Formula & Space group & System & Theory & Volume [Å³ per atom] \\
\hline
WSeTe & P-6m2 & +2% biaxial strain in the (0001) plane & rev-vdW-DF2 & 23.6 \\